Calculated properties

Crystal	Symmetry	Theory	Result
Rb3CdNp2O9	P3m1, no. 156	r2SCAN+U	4p orbital population per Rb atom (occupied states) 5.9; DOS-weighted average of E − E_VBM over occupied Rb 4p states -8.76 eV; 4d orbital population per Cd atom (occupied states) 9.9; DOS-weighted average of E − E_VBM over occupied Cd 4d states -6.49 eV; 6d orbital population per Np atom (occupied states) 1.7; DOS-weighted average of E − E_VBM over occupied Np 6d states -3.11 eV
CaAu2Ga3	C2/m, no. 12	r²SCAN	reflectance (λ = 450 nm) 64 %; reflectance (λ = 550 nm) 65 %; reflectance (λ = 633 nm) 65 %; reflectance (λ = 650 nm) 65 %